{"compound": "KNaLiSb", "space_group": "R3m", "method": "LDA", "remark": "doubtful: the gap is so narrow that the bands may be inverted", "electron effective mass [m_0]": 0.10}
{"compound": "Ca2OSb2Zn2", "space_group": "P6_3/mmc", "method": "AM05", "electron effective mass [m_0]": 0.27}
{"compound": "Hg2MgTe3", "space_group": "Imm2", "method": "PBEsol+D3(BJ)", "electron effective mass [m_0]": 0.04}
{"compound": "BrCs2HfI5", "space_group": "I4mm", "method": "AM05", "remark": "doubtful", "electron effective mass [m_0]": 1.13}
{"compound": "AcAlLi2SSe3", "space_group": "Cm", "method": "HSE06", "electron effective mass [m_0]": 0.67}
{"compound": "CdMgSeTe2Zn", "space_group": "C2", "method": "rev-vdW-DF2", "electron effective mass [m_0]": 0.10}
{"compound": "KLiS2Sn", "space_group": "C2/m", "method": "MS2", "electron effective mass [m_0]": 0.35}
{"compound": "Br2HTl", "space_group": "I4/mcm", "method": "MN12-L", "electron effective mass [m_0]": 0.32}